DFT-PBEsol run on Mg3Cd (P63/mmc), (10-11) surface, 7.4 Å film (remark: doubtful) finished: DOS near E_F (about ±0.2 eV) = 0.429 states/eV per atom
DFT-PBEsol run on trigonal NbSSe (P-3m1, trigonal) finished: DOS near E_F (about ±0.2 eV) = 0.881 states/eV per atom
DFT-PBE run on orthorhombic CuS2 (Pnnm, orthorhombic), (100) surface, 7.1 Å film finished: DOS near E_F (about ±0.2 eV) = 0.631 states/eV per atom
DFT-PBEsol run on Ni, (001) surface, 10.4 Å film finished: DOS near E_F (about ±0.2 eV) = 1.671 states/eV per atom, DOS spin polarization near E_F = -79.94 %, largest on-site spin moment = 0.717 Bohr magnetons
DFT-r2SCAN run on monoclinic Ti6C5N (C2/m, monoclinic), (010) surface, 4.5 Å film finished: DOS near E_F (about ±0.2 eV) = 0.465 states/eV per atom
SCC-DFTB (tight binding) run on monoclinic Ag (C2/m, monoclinic), (100) surface, 5.9 Å film finished: DOS near E_F (about ±0.2 eV) = 0.363 states/eV per atom
DFT-PBEsol run on orthorhombic ordered NiGe0.5Si0.5 (Pmn2_1, orthorhombic), (010) surface, 10.5 Å film finished: DOS near E_F (about ±0.2 eV) = 0.428 states/eV per atom
DFT-PBE run on Co3Al (Pm-3m), (111) surface, 8.1 Å film finished: DOS near E_F (about ±0.2 eV) = 1.332 states/eV per atom, DOS spin polarization near E_F = -73.07 %, largest on-site spin moment = 1.544 Bohr magnetons
optB88-vdW run on NbW, (100)-oriented film, about 10 Å thick, with Re for the outermost Nb finished: DOS near E_F (about ±0.2 eV) = 1.131 states/eV per atom
DFT-r2SCAN run on Al, (110) surface, 5.6 Å film finished: DOS near E_F (about ±0.2 eV) = 0.421 states/eV per atom
optB86b-vdW run on ZrTiGe2Si2 (C2) finished: DOS near E_F (about ±0.2 eV) = 0.350 states/eV per atom
DFT-PBEsol run on MnP-type PdGe (Pnma), (100) surface, 11.4 Å film finished: DOS near E_F (about ±0.2 eV) = 0.393 states/eV per atom
DFT-PBE run on Cu3Au-type Ag3Au, (111) surface, 4.8 Å film (remark: doubtful) finished: DOS near E_F (about ±0.2 eV) = 0.266 states/eV per atom
DFT-r2SCAN run on α-Ti (P6_3/mmc, hexagonal) finished: DOS near E_F (about ±0.2 eV) = 0.900 states/eV per atom, average electron speed at the Fermi level = 3.164 10⁵ m/s
rVV10 run on FeB-type HfSi, (100) surface, 10.4 Å film finished: DOS near E_F (about ±0.2 eV) = 0.571 states/eV per atom
DFT-PBEsol run on NbW2MoSi8 (Cmmm), (010) surface, 7.9 Å film finished: DOS near E_F (about ±0.2 eV) = 0.524 states/eV per atom
revPBE run on MoSi2-type Hf2Cu (I4/mmm), (110) surface, 11.0 Å film finished: DOS near E_F (about ±0.2 eV) = 0.905 states/eV per atom
DFT (LDA) run on tetragonal FeMnTe2 (P-4m2, tetragonal), nanosheet, 1 layer finished: DOS near E_F (about ±0.2 eV) = 0.565 states/eV per atom, DOS spin polarization near E_F = 56.17 %, largest on-site spin moment = 2.420 Bohr magnetons
DFT-PBE run on tetragonal ZrCo2Si2 (I4/mmm, tetragonal), (100) surface, 7.4 Å film finished: DOS near E_F (about ±0.2 eV) = 1.008 states/eV per atom
DFT-PBE run on ScTaB2 (Pmn21), (100) surface, 6.3 Å film finished: DOS near E_F (about ±0.2 eV) = 0.409 states/eV per atom
DFT-PBE run on AuTi, (110)-oriented film, about 7 Å thick, with Pt for the outermost Au finished: DOS near E_F (about ±0.2 eV) = 1.115 states/eV per atom, DOS spin polarization near E_F = 20.46 %, largest on-site spin moment = 0.468 Bohr magnetons
DFT (LDA) run on AuInSe2 (R3m), sheet, 2 layers finished: DOS near E_F (about ±0.2 eV) = 0.160 states/eV per atom
DFT-PBE run on WC-type TaC (P-6m2), (11-20) surface, 10.6 Å film finished: DOS near E_F (about ±0.2 eV) = 0.605 states/eV per atom
DFT-PBE run on trigonal CoNiS2 (P-3m1, trigonal), (10-10) surface, 11.6 Å film finished: DOS near E_F (about ±0.2 eV) = 0.838 states/eV per atom
r2SCAN+rVV10 run on orthorhombic WCoP (Pnma, orthorhombic), (001) surface, 6.7 Å film finished: DOS near E_F (about ±0.2 eV) = 0.560 states/eV per atom
DFT (LDA) run on orthorhombic ordered W0.5Mo0.5 (Cmmm, orthorhombic) finished: DOS near E_F (about ±0.2 eV) = 0.578 states/eV per atom
DFT-r2SCAN run on Hf2Si, (101)-oriented film, about 10 Å thick finished: DOS near E_F (about ±0.2 eV) = 0.532 states/eV per atom
DFT-PBE run on LiAl3, (100) film, about 10 Å thick, with Pb for the outermost Al finished: DOS near E_F (about ±0.2 eV) = 0.393 states/eV per atom
WC run on tetragonal VTiO4 (P-42_1m, tetragonal), (100) surface, 4.6 Å film finished: DOS near E_F (about ±0.2 eV) = 0.358 states/eV per atom, DOS spin polarization near E_F = 97.04 %, largest on-site spin moment = 0.847 Bohr magnetons
DFT (LDA) run on orthorhombic NiFeB (Fmmm, orthorhombic), (110) surface, 5.3 Å film finished: DOS near E_F (about ±0.2 eV) = 0.822 states/eV per atom, DOS spin polarization near E_F = -33.68 %, largest on-site spin moment = 2.807 Bohr magnetons
DFT-PBEsol run on YGe3 (Cmcm), (001) surface, 3.9 Å film finished: DOS near E_F (about ±0.2 eV) = 0.383 states/eV per atom
DFT-PBE run on orthorhombic Ni3Fe2 (Immm, orthorhombic) finished: DOS near E_F (about ±0.2 eV) = 0.870 states/eV per atom, DOS spin polarization near E_F = -62.93 %, largest on-site spin moment = 2.683 Bohr magnetons